Simulation summary

Formula & Symmetry & System & Method & Remark & Result \\
\hline
PbSiBi2 & R3m & - & DFT-PBE & - & calculated energy gap 0.0 eV \\
AgCu3O2 & Cmce & -1% uniaxial strain along [100] & DFT-PBEsol & doubtful & b-axis lattice constant 6.883 Å \\
manganese thiophosphate (MnPS3) & C2/m & (001)-plane biaxial strain: -0.5% & rev-vdW-DF2 & - & mean atomic volume 20 Å3/atom \\
SnGeSb4Te8 & - & freestanding sheet, ε_biax = +1% in plane & DFT (LDA) & - & electron affinity χ 4.5 eV \\